Task: estimate the r²SCAN result for LiIrSi4 (space group I4/mcm).
Answer: volume 13.9 Å³/atom

Task: estimate the r²SCAN, from the Fermi surface result for UIr3B2 (space group P6/mmm).
Answer: mean plasma frequency 3.87 eV